formula & system & theory & remark & minimum non-bonding separation of adsorbate H from surface S [Å] & maximum adsorption-induced Zr–C bond length change [Å] & maximum adsorption-induced Zr–N bond length change [Å] & maximum adsorption-induced C–H bond length change [Å] \\
\hline
ZrCp(NMe2)3 adsorbed on a free monolayer of MoS2, with one top S in 16 missing & coverage 0.72 per nm², intact & r2SCAN+rVV10 & the gap nearly closes, so it's sensitive to the cell and method & 2.76 & -0.051 & 0.038 & -0.012 \\